Calculated properties

Task: estimate the optPBE-vdW result for Pd2CuSn4 (space group C2/m).
Answer: formation energy from the elements -0.24 eV/atom

Task: estimate the optB88-vdW result for ZrCuGa (space group #194).
Answer: formation energy from the elements -0.43 eV/atom

Q: What does DFT-PBEsol give for VPd₇Ge₂ (space group #139)?
A: The formation energy from the elements is -0.39 eV/atom.

Q: What does DFT (LDA) give for Pd₂NiSi₄ (space group #12) (remark: doubtful: it includes the strain energy of another functional's geometry)?
A: The formation energy from the elements is -0.37 eV/atom.

Task: estimate the DFT (r2SCAN) result for Mn₂Co₄AlSn (space group #166).
Answer: formation energy from the elements -0.26 eV/atom

Q: What does rev-vdW-DF2 give for GaAs₅ (space group #9)?
A: The formation energy from the elements is 0.06 eV/atom.

Task: estimate the PBEsol+D3(BJ) result for β-boron oxide.
Answer: formation energy from the elements -2.48 eV/atom
In the lab, B2O3 (phase not stated) shows a formation enthalpy of -1273 kJ/mol, or -2.639 eV/atom (298 K).

Q: What does vdW-DF-C09 give for ordered Cs₀.₅Na₀.₅TaO₃ (space group #38) (remark: doubtful: it includes the strain energy of another functional's geometry)?
A: The formation energy from the elements is -2.85 eV/atom.